orthorhombic Pu2NiCaN4 [Cmcm, No. 63]; DFT (r2SCAN); theoretical band gap of the insulating spin channel 1.75 eV
monoclinic FeYbNaO3 [C2/m, No. 12]; r²SCAN+U; theoretical band gap of the insulating spin channel 3.30 eV
monoclinic ReK2S4 [P21/m, No. 11]; r²SCAN+rVV10; theoretical band gap of the insulating spin channel 1.75 eV
rhombohedral Ba3SbO6 [R-3, No. 148]; DFT (r2SCAN); theoretical band gap of the insulating spin channel 4.85 eV
PbV6O11 [C2/m]; r²SCAN+U; theoretical band gap of the insulating spin channel 3.55 eV
triclinic RhMgLa2O6 [P-1, No. 2]; DFT (r2SCAN); theoretical band gap of the insulating spin channel 2.58 eV
monoclinic UMgNa2Te4 [P2/m, No. 10]; r²SCAN+rVV10; theoretical band gap of the insulating spin channel 2.03 eV
monoclinic U2MnK2Se6 [C2/m, No. 12]; r²SCAN+rVV10; theoretical band gap of the insulating spin channel 2.68 eV